DFT results

Q: What does r2SCAN give for Br4K2Mg (I4/mmm, no. 139)?
A: The volume per atom is 33 Å^3/atom.